Simulation summary

At the r2SCAN+D3(BJ) level, I₈Br₃Cl (P1) shows a static k value of 17.2.
At the DFT-r2SCAN level, MgSrAsO₄F (C2/c) (at the lattice parameters of CaMgAsO₄F) shows a static k value of 8.5.
According to DFT-r2SCAN, RaLi₂SiSe₄ (I4̄2m) has a static k value of 8.9.
According to DFT-PBEsol, Ca₃AsBrCl₂ (P4/mmm) has a static k value of 11.5.
According to DFT-r2SCAN, tetragonal lanthanum oxide fluoride has a static k value of 14.2.
At the r2SCAN+D3(BJ)-ATM level, KInCl₃ (potassium indium chloride) (R3) shows a static k value of 9.5.
According to DFT-PBEsol, SrIn2S4 (I422) has a static k value of 12.5.
At the DFT-PBEsol level, K₂Ca₂SbBi (P4mm) shows a static k value of 13.8.
According to DFT-r2SCAN, BiAu₂K₃CsSb (Pm) (remark: doubtful) has a static k value of 12.9.
According to DFT-r2SCAN, MgGeTeO6 (P312) has a static k value of 9.6.
According to DFT-PBEsol, Rb2PbI4 (C2/m) has a static k value of 12.0.
According to r2SCAN+D3(BJ)-ATM, Li₅PS (P4/mmm) has a static k value of 13.7.